{"compound": "wurtzite-phase AlN (0001) layer between two grounded Zr (0001) contacts", "system": "8 cation planes thick, hcp Zr strained to fit the film, single domain, planes counted from the interface that the polarization points away from", "method": "r²SCAN+rVV10", "remark": "not checked against measurements; an electrode reconstructed; an interface reacted", "mean cation Bader charge in cation plane 7 [e]": 2.40, "mean cation Bader charge in cation plane 8 [e]": 1.55}
{"compound": "Al(CH3)F2(ads) on IrAl(110) with Al/Ir termination", "method": "RPBE//rev-vdW-DF2", "remark": "the same calculation in rev-vdW-DF2 missed its lab check", "adsorption energy (negative if bound) [eV]": -1.30, "formation energy (against Al(s), CH4(g), HF(g) and H2(g)) [eV]": -3.18}
{"compound": "amorphous In-Ga-Zn oxide (In:Ga:Zn = 1:3:6)", "system": "O atom (bonded to 2 Ga; 3.88 Å from the defect) at an O vacancy (charge 0; the missing O was bonded to 2 Ga and 1 Zn; nearest metals Ga at 1.3 Å, Ga at 1.7 Å, Zn at 2.3 Å, Ga at 3.1 Å and Zn at 3.1 Å)", "method": "HSE06 on r²SCAN geometries", "remark": "such values missed their lab check; a learned potential made the glass; the sign means little, as η is near 1", "quadrupole coupling C_Q of ¹⁷O [MHz]": -5.44}
{"compound": "bare Cu(111)", "system": "tricarbonyl(trimethylenemethane)ruthenium adsorbed on a full inhibitor layer of ethanol (bound by EtOH → C2H5O* + ½ H2; 4.7 per nm²), 1.48 nm² cell, gas at 10 Pa", "method": "transition-state theory on r²SCAN+rVV10", "remark": "not checked against measurements; with estimated vibrations", "log10 of the equilibrium fractional coverage by the intact molecule, ignoring reactions (250 °C)": -10.7}